Simulation summary

With PBEsol on HSE06 geometries, we obtain for C on O's site next to Hf on Al's site in alpha-Al2O3 in R-3c (charge 0, spin 1/2, about C1 symmetry, nucleus: Al with 5 O at 1.87 to 2.06 Å and 1 C at 1.91 Å, 1.91 Å from the atom with the most spin) a ²⁷Al C_Q of -12.9 MHz and an atomic spin population (Voronoi partitioning) of 0.006 electrons.

With DD-PBE0 on HSE06 geometries, we obtain for a Ge_Al-N_i pair in wurtzite aluminum nitride in #186 (charge -1, spin 1/2, about Cs symmetry, nucleus: Al with 4 N at 1.87 to 1.89 Å, 4.94 Å from the atom with the most spin, mean of 2 alike) (remark: this charge is never the stable one) a ²⁷Al C_Q of 2.21 MHz and an atomic spin population (Voronoi partitioning) of 0.004 electrons.